DFT results

crystal	space group	system	functional	result
ordered In0.5Al0.5P0.5As0.5	No. 160	+1% biaxial strain in the (0001) plane, other dimensions held	N12	strain-induced change in total energy 2.467 meV per atom; half-trace of the in-plane stress tensor (compression negative) 1.707 GPa
Rb2AuH5	No. 107	+3.6% biaxial strain in the (001) plane	PET-MAD-S 1.6+D3(BJ) (machine-learned potential)	strain-induced change in total energy 3.773 meV per atom; half-trace of the in-plane stress tensor (compression negative) 0.928 GPa
ordered HgS0.5Te0.5	No. 115	+1% biaxial strain in the (001) plane	r²SCAN+rVV10	strain-induced change in total energy 0.652 meV per atom; half-trace of the in-plane stress tensor (compression negative) 0.367 GPa
PbCdSn2Se4	No. 12	-1.5% biaxial strain in the (010) plane	PET-OMat-S (machine-learned potential)	strain-induced change in total energy 2.736 meV per atom; half-trace of the in-plane stress tensor (compression negative) -1.080 GPa
LaBi2O4Br	No. 123	+0.8% uniaxial strain along [100]	r²SCAN+D3(BJ)-ATM	strain-induced change in total energy 0.437 meV per atom; axial stress under uniaxial loading (tensile positive) 0.958 GPa
Co2AlSi2	No. 164	+1.5% biaxial strain in the (10-10) plane, other dimensions held	PET-OMat-S (machine-learned potential)	strain-induced change in total energy 7.096 meV per atom; half-trace of the in-plane stress tensor (compression negative) 5.930 GPa
wurtzite cadmium telluride	-	+3% biaxial strain in the (11-20) plane, other dimensions held	PBEsol+D3(BJ)	strain-induced change in total energy 18.55 meV per atom; half-trace of the in-plane stress tensor (compression negative) 2.763 GPa
wurtzite AlN	P63mc	+2.25% shear strain between [0001] and [11-20]	PET-MAD-S 1.6 (machine-learned potential)	strain-induced change in total energy 1.931 meV per atom; σ_shear 2.645 GPa
cubic indium nitride	-	-2.4% uniaxial strain along [111]	MS0	strain-induced change in total energy 6.068 meV per atom; axial stress under uniaxial loading (tensile positive) -4.819 GPa
ScInZnSe3	No. 63	+1% biaxial strain in the (010) plane	r2SCAN	strain-induced change in total energy 1.327 meV per atom; half-trace of the in-plane stress tensor (compression negative) 0.841 GPa
Ruddlesden-Popper strontium orthotitanate	-	+1.5% shear strain between [001] and [110]	vdW-DF-C09	strain-induced change in total energy 0.683 meV per atom; σ_shear 1.091 GPa
ordered Si0.5Sn0.5	No. 51	+2.4% biaxial strain in the (001) plane	PET-OMAD-S (machine-learned potential)	strain-induced change in total energy 6.839 meV per atom; half-trace of the in-plane stress tensor (compression negative) 1.696 GPa